First-principles data

[DFT-HSE06] beta-Si3N4, Mn_Si defect, global-minimum configuration found for each charge state (remark: the supercell may bias an open shell's anisotropy; not checked against measurements): lowest principal elastic dipole moment at charge -1 and EF = Ev (positive sign: defect expands the lattice) = 7.0 eV, elastic dipole tensor, middle principal component, q = -1, EF at VBM, positive if the defect expands the lattice = 14.6 eV, elastic dipole tensor, max. principal value (q = -1, EF at VBM, > 0 for expansion) = 15.4 eV
[DFT-HSE06] monoclinic HfO2, Tc at the Hf position, most favourable atomic arrangement for each defect charge (remark: the supercell may bias an open shell's anisotropy; not checked against measurements): lowest principal elastic dipole moment at charge -1 and EF = Ev (positive sign: defect expands the lattice) = -5.2 eV, elastic dipole tensor, middle principal component, q = -1, EF at VBM, positive if the defect expands the lattice = 0.3 eV, elastic dipole tensor, max. principal value (q = -1, EF at VBM, > 0 for expansion) = 5.1 eV